Computed values

r2SCAN predicts that Al substituting for In in MgAg2InF7 (Imma) (1 in 4) has a lattice constant a of 7.394 Å, a lattice constant b of 10.43 Å, a lattice constant c of 7.771 Å, a mean distance from the doped site to its 6 nearest neighbours of 1.816 Å and a change in volume per atom of -2.829 %. HSE06 gives a (100)-oriented plutonium oxide chloride surface (P4/nmm) (film thickness 7.9 Å) an ionization potential of 4.61 eV. r2SCAN predicts that the (100) surface of Ir2CoZn (I-4m2) (7.4 Å film) has a work function of 4.95 eV. r2SCAN+rVV10+SOC predicts that a (11-20)-oriented BiCuSr surface (P-6m2) (film thickness 18.2 Å) has a density of states within about 0.2 eV of the Fermi level of 0.187 states/eV per atom. HSE06 predicts that a neutral Ge monovacancy (next to 1 Ge, 3 Pd and 5 Zr) in PdZr2Ge2 (C2/m) (supercell of 30 atoms) has a density of states within about 0.4 eV of the Fermi level of 0.386 states/eV per atom. PBEsol gives a neutral Ag monovacancy (next to 4 Ag, 4 Al and 4 Cu) in Al3CuAg4 (P2/m) (supercell of 32 atoms) a density of states within about 0.4 eV of the Fermi level of 0.270 states/eV per atom. TM gives Pb on the Sc site (next to 5 Bi and 1 Sb) in Sc4SbBi3 (P2/c) (doped with 12.5% lead) a density of states within about 0.4 eV of the Fermi level of 0.310 states/eV per atom. MACE-MPA-0 (machine-learned potential) gives a neutral Ti-on-Mo antisite (site 2 of 2) in Mo3TiTe8 (Cm) (pure-element reservoirs, 24-atom supercell) (remark: doubtful: it includes the strain energy of another functional's geometry) a formation energy of -1.12 eV. PET-MAD-S 1.6 (machine-learned potential) predicts that Al2GaInHf8N4 (Imm2) has a volume of 15.9 Å³/atom. r2SCAN-L gives In on the Nb site in rhombohedral potassium niobium oxide (R3m) (substitution level 1/7) (remark: doubtful) a net spin moment of the cell of 2 μB. PET-OMat-S (machine-learned potential) gives Fe on the Co site in AuPd9Co2 (P4/mmm) (substitution level 1/8) a substitution energy of -0.61 eV. LDA gives a (10-10)-oriented Ni2YGe surface (P63/mmc) (film thickness 10.5 Å) a theoretical band gap of 0.00 eV.